According to DFT (PBE), Na2GeO3 (sodium metagermanate) [No. 36] has an average electron effective mass of 0.43 m₀.